{"compound": "Ti2Co6C", "space_group": "No. 225", "method": "DFT (r2SCAN)", "cell volume per atom [Å3/atom]": 10.5}
{"compound": "HfNiSi", "space_group": "No. 62", "method": "DFT (r2SCAN)", "cell volume per atom [Å3/atom]": 14.4}